Formula & Symmetry & System & observed & Method & Remark & Result \\
\hline
ordered Ba₀.₅Ca₀.₅SnO₃ & #123 & - & - & MACE-MPA-0+D3(BJ) (machine-learned potential) & - & volume per atom 13.8 Å³/atom \\
MnFe6 & C2/m & - & - & SevenNet-0 (machine-learned potential) & - & volume per atom 11.2 Å³/atom \\
BiSbTe₃ & #12 & free-standing 2D crystal, 2 layers & - & PBE+D3(BJ) & - & CBM depth below vacuum 4.36 eV \\
Ti3CrN4 & C2/m & (010) surface, 4.4 Å film & - & PBEsol & - & calculated energy band gap 0.00 eV \\
CdPbTe₂ & #166 & (112̄0) facet, 4.4 Å film & - & PBEsol & - & CBM depth below vacuum 3.93 eV \\
4H-PbI₂ & #186 & - & - & LDA & - & electron effective mass m* 0.31 m_0 \\
ordered Hf₀.₇₅Ti₀.₂₅O₂ & #71 & (001) facet, 10.0 Å film & - & HSEsol & - & ionization energy 7.96 eV \\
ordered Cd₀.₅Zn₀.₅O & #123 & (110) facet, 6.8 Å film & - & MACE-MPA-0 (machine-learned potential) & - & surface energy per unit area 0.40 J/m² \\
AlVC2 & P63mc & (11-20) surface, 8.2 Å film & - & PBEsol & - & ionization energy 4.55 eV \\
ordered GeS₀.₅Te₀.₅ & #8 & (010) facet, 6.0 Å film & - & HSE06@PBE & - & calculated energy band gap 1.25 eV \\
2H-SnS2 & P-3m1 & sheet, 1 layer & SnS2 (P-3m1): electron affinity 4.16 eV (single crystal, 300 K, slight surface contamination, possible band bending, XPS and IPES) & PBE+D3(BJ) & - & CBM depth below vacuum 5.19 eV \\
WTaCO & #156 & (112̄0) facet, 9.1 Å film & - & PBE & - & electron work function 4.90 eV \\
Heusler SnTiRu₂ & - & - & - & PET-OMAD-S (machine-learned potential) & - & volume per atom 15.0 Å³/atom \\
PbSnF₄ & #123 & - & - & MS2 & - & volume per atom 16.4 Å³/atom \\
Al6C3N2 & R-3m & S substituting for N, 1 in 6 & - & HSE06 & - & calculated energy gap between occupied and unoccupied states 0.000 eV \\
IrRu & #12 & (100) facet, 4.4 Å film & - & r2SCAN & - & calculated energy band gap 0.00 eV \\
TiBaO₃ & #6 & - & TiBaO3 (tetragonal, P4mm): band gap 3.3 eV & RPBE & - & calculated largest energy gap near the Fermi level 1.772 eV; calculated energy gap between occupied and unoccupied states 1.772 eV \\
AlLaO₃ & #140 & Sn on the Al site (Sn_Al), 1 in 8 & - & PBE & - & lattice parameter along the a axis 5.412 Å; lattice constant c 7.844 Å; average distance from the dopant site to its 6 nearest neighbors 2.035 Å; lattice volume change on a per-atom basis 3.197 % \\
Hg₂CdSeTe₂ & #156 & (112̄0) facet, 6.9 Å film & - & MACE-MPA-0 (machine-learned potential) & - & surface energy per unit area 0.13 J/m² \\
ordered PdGe₀.₅Si₀.₅ & #31 & (100) facet, 3.4 Å film & - & PBE & - & electronic density of states near the Fermi level (within about 0.2 eV) 0.411 states/eV per atom \\
ordered HfS₀.₅Se₀.₅Te & #156 & I on the S site (I_S), 1 in 4 & - & LAK & - & electronic density of states near the Fermi level (within about 0.4 eV) 0.271 states/eV per atom \\
InP & - & - & - & LDA & - & highest zone-center phonon frequency of the computed cell 327.1 cm^-1 \\
ordered TiSn₀.₅Ge₀.₅O₄ & #71 & - & - & MACE-MPA-0 (machine-learned potential) & - & Debye temperature from elastic constants 648.4 K \\
AlNbHfC & #164 & (101̄0) facet, 8.3 Å film & - & r2SCAN & doubtful: it includes the strain energy of another functional's geometry & surface energy per unit area 2.68 J/m² \\
VCrO₄ & #109 & (110) facet, 6.8 Å film & - & SevenNet-0 (machine-learned potential) & - & surface energy per unit area 0.61 J/m² \\
Hf₂InYO₇ & #5 & - & - & HSE06@PBE & - & calculated energy band gap 5.05 eV \\
ordered Sc₀.₆Al₀.₄N & #71 & - & - & MACE-MPA-0 (machine-learned potential) & - & min. optical phonon freq. at Γ (imag. as negative) 97.87 cm^-1 \\
tetragonal WBaO₄ & - & - & - & PBE & - & volume per atom 17.4 Å³/atom \\
SnPbSTe & #160 & (112̄0) facet, 4.3 Å film & - & r2SCAN+rVV10 & - & CBM depth below vacuum 3.42 eV \\
ordered In₀.₆₂₅Al₀.₃₇₅As₀.₂₅Sb₀.₇₅ & #6 & - & - & PET-OMat-S (machine-learned potential) & - & incompressibility 43 GPa \\
Ga₅AlP₂As₄ & #1 & - & - & PBEsol & - & mh* (harmonic average over directions) 0.145 m_0; excess enthalpy over a mechanical mixture of Imm2 Ga₃PAs₂ and Imm2 Al₃PAs₂ 3.070 meV per atom \\
ordered AlP₀.₅Sb₀.₅ & #115 & Si on the Al site (Si_Al), 1 in 16 & - & PW91 & doubtful: it includes the strain energy of another functional's geometry & ΔE_sub 1.68 eV \\